Computed values

At the optB88-vdW level, a neutral Ru vacancy in V3Ru (space group Fm-3m) (32-atom cell) shows a DOS within ~0.4 eV of E<sub>F</sub> of 0.930 states/eV per atom. At the PBEsol level, LaY<sub>2</sub>Sc<sub>3</sub>O<sub>9</sub> (space group Cm) shows a formation enthalpy of -3.5 eV atom⁻¹. According to optB88-vdW, a neutral H interstitial defect (H<sub>i</sub>) in ScCoP (space group Pnma) (24-atom cell, from the pure elements) (remark: doubtful: it includes the strain energy of another functional's geometry) has a defect formation enthalpy ΔH<sub>f</sub> of 0.3 eV. According to optB88-vdW, BaZn<sub>2</sub>Bi<sub>2</sub> (space group I4/mmm) has a DOS within ~0.4 eV of E<sub>F</sub> of 0.287 states/eV per atom. At the rev-vdW-DF2 level, a Br atom occupying a S lattice site (site 4 of 4) in W2VReS8 (space group Pmm2, orthorhombic) (1 out of 16) (remark: doubtful: it includes the strain energy of another functional's geometry) shows a substitution energy of 1.3 eV. At the HSE06 level, Hf<sub>3</sub>Nb<sub>6</sub>Al<sub>5</sub>Hg (space group Amm2) (middle pair) shows a DOS within ~0.4 eV of E<sub>F</sub> of 0.512 states/eV per atom. According to PBEsol, a (110) slab of Zr<sub>4</sub>FeGa (space group P4/mcc) (9.1 Å film) has a calculated energy band gap of 0.0 eV. According to vdW-DF3-opt1, a (110) slab of RuIrCuAl (space group P4mm) (6.1 Å film) has a DOS within ~0.2 eV of E<sub>F</sub> of 1.052 states/eV per atom. Measurements on undoped Mg2SiO4 (forsterite, Pnma) find a band gap of 8.4 eV (single crystal). At the HSE06 level, Au substituting for Si in Mg2SiO4 (space group P-3m1) (1 in 6) (remark: doubtful) shows a calculated largest spacing between adjacent energy levels near the Fermi level of 2.720 eV. According to LDA, a (10-10) slab of Rb<sub>2</sub>NaRhCl<sub>6</sub> (space group P-3m1) (18.0 Å film) (remark: doubtful: it includes the strain energy of another functional's geometry) has an E<sub>surf</sub> of 0.1 J/m^2. At the r2SCAN level, ZrTi<sub>6</sub>Sb<sub>6</sub> (space group P6/mmm) shows a unit cell dimension a of 5.676 Å and a lattice parameter c of 9.308 Å. According to HSEsol, the (100) surface of K2ThAu2Te4 (space group C2/m) (8.1 Å film) has an IP of 4.7 eV. According to PBEsol, CdMg<sub>4</sub>ZnO<sub>6</sub> (space group Cm) has a formation enthalpy of -2.2 eV atom⁻¹. At the HISS level, a (11-20) slab of CoAu<sub>2</sub>AgIn (space group P3m1) (6.5 Å film) shows a net spin moment of 0.4 Bohr magnetons per atom. According to HISS, a thin (0001)-oriented layer of Mn<sub>3</sub>Fe (about 12 Å thick ({0001} on the underlying hexagonal axes), with Co for the outermost Fe) has a calculated energy band gap of 0.0 eV. According to BEEF-vdW, a (11-20) slab of V<sub>2</sub>RhC (space group R3m) (5.7 Å film) has a calculated energy band gap of 0.0 eV.